silver tin selenide (Ag3SnSe4) (I-42m)
functional: r2SCAN+rVV10
formation enthalpy: -0.19 eV per atom